{"compound": "chalcopyrite TlAgSe2", "space_group": "I-42d", "method": "r2SCAN+rVV10", "net magnetic moment [μB/atom]": 0.00}
{"compound": "Sr2La2O5", "space_group": "Cmcm", "method": "r²SCAN", "net magnetic moment [μB/atom]": 0.00}